| Formula | Space group | Theory | Result | experiment |
|---|---|---|---|---|
| monoclinic strontium gallate | P21/c | r²SCAN | bandgap (r2SCAN, SOC not included) 3.85 eV | SrGa2O4 (phase not stated): optical gap = 4.7 eV (optical absorption) |
| orthorhombic Ta5Ru6Zn | Cmmm | r²SCAN | real part of the relative permittivity at 633 nm 13; ε″(633 nm) 22 | - |
| triclinic C9H10CeNO12 | P-1 | r2SCAN+rVV10 | electron mass 4° off the a-axis 2.6 m_e; electron effective mass me* at 12° from the (001) normal 18 m_e | - |
| orthorhombic La2MgRh2 | Immm | r²SCAN | CIELAB lightness L* 74; a* coordinate in CIELAB color space 2; CIELAB b* (+ yellow, − blue) -1; chroma (C*ab) 2 | - |
| tetragonal HfPtCu | I4mm | r²SCAN | formation energy -0.8 eV per atom | - |
| triclinic V7O13 | P1 | r2SCAN+U | dE_g/dP -9.8 meV/GPa; calculated volume deformation potential of the band gap aV 1.92 eV; calculated derivative of the smallest direct gap with respect to ln V 2.35 eV; d ln μ/d ln V of the magnetic moment μ 0.26; inverse volume compressibility 196 GPa | - |
| rhombohedral Hf3Pt4 | R-3 | r²SCAN | formation energy -1.2 eV per atom | - |
| hexagonal Mg4RhPtIn2 | P-6m2 | r²SCAN | bulk elastic modulus 86 GPa | - |